Formula & Space group & Method & Calculated band gap [eV] & measured \\
\hline
ordered Ga$_{0.6}$Al$_{0.4}$As & Cm & r2SCAN meta-GGA & 1.57 & Ga0.6Al0.4As (alloy, F-43m): band gap = 1.92 eV (film, 296 K, band-edge photoluminescence peak energy, composition by AES) \\